Computed values

Formula	Case	Theory	Remark	Result
Ge(100)-(2×1), with one H on each dimer atom	etch step (*Ge)2(*GeH)Ge(OH) + HF(g) → (*Ge)2GeF(OH) + *GeH2 (HF breaking the Ge-Ge dimer bond), 1.28 nm² cell	r²SCAN+rVV10	-	ΔE_ZPE, adsorbed reactant to TS -0.08 eV; ZPE correction to the transition-state energy relative to the separated reactants 0.01 eV; ZPE correction to E_ads (before reaction) 0.09 eV; vibrational zero-point correction to the product energy with respect to the infinitely separated reactants 0.01 eV
clean Si(111)-2×2 with adatoms	reaction Ga(C2H5)3(g) → Ga(C2H5)2* + C2H5* (dissociative adsorption; Ga(C2H5)2 goes to the Si rest atom and C2H5 to the Si adatom) at an adatom and the nearest rest atom (bare Si and bare Si), 1.54 nm² cell	r²SCAN+rVV10	-	change in activation energy on including ZPE, with the adsorbed state as the initial state -0.01 eV; zero-point energy correction to the transition-state energy relative to the separated reactants -0.02 eV; ΔZPE_ads before reaction -0.01 eV; ΔE_ZPE of the product state, referenced to the separated reactants 0.05 eV
α-cristobalite SiO2(101) with 4.9 single silanols per nm²	etch step (*CH2)Si(CH3)3 + HF(g) + NH3(g) → *CH3 + NH3(g) + SiF(CH3)3(g) (HF breaking the last Si-C back bond, with NH3 as the proton's relay), 1.63 nm² cell	r²SCAN+rVV10	the saddle covers only part of the step	ΔE_ZPE, adsorbed reactant to TS -0.07 eV; ZPE correction to the transition-state energy relative to the separated reactants 0.09 eV
hydroxylated monoclinic HfO2(001), with 7.6 bridging OH per nm²	reaction O-AlMeCl* + H2O → O-AlCl(OH)* + CH4 (co-reactant's ligand exchange; following O-H* + AlMe2Cl → O-AlMeCl* + CH4; the grafted Al is bonded to two O and one OH of the surface), 1.06 nm² cell	r²SCAN+rVV10	-	change in zero-point energy from the adsorbed initial state to the transition state -0.12 eV; zero-point energy correction to the transition-state energy relative to the separated reactants 0.01 eV; ZPE correction to E_ads (before reaction) 0.13 eV; ΔZPE (separated reactants → separated products) 0.06 eV